Simulation summary

Calculations on Al(N(CH3)2)3 adsorbed on Al/Ni-terminated NiAl(110) precovered with 12.2 Al per nm² (simulation cell of 1.64 nm² in the surface plane) with rev-vdW-DF2 yield a Δφ on adsorption of -0.70 eV and a highest harmonic vibrational frequency of the adsorbate of 3012 cm^-1. With rev-vdW-DF2, we obtain for CN on C/Mo(321) at an C precoverage of 9.0 atoms/nm² (simulation cell of 1.11 nm² in the surface plane) (remark: the surface itself rearranges; the search may have missed a lower arrangement of the layer; may include a further rebuilding of the surface) a Δφ on adsorption of 0.07 eV. With rev-vdW-DF2, we obtain for Ru(acac)3 adsorbed on Al-precovered Ru(0001) (13.2 Al/nm²) (1.59 nm² cell, acac: acetylacetonate) (remark: the surface itself rearranges; the search may have missed a lower arrangement of the layer) a Δφ on adsorption of -0.95 eV. With r²SCAN+rVV10, we obtain for SiMe4 adsorbed on bare Al(111) (undissociated, 0.91 molecules/nm²) a ΔΦ of -0.11 eV.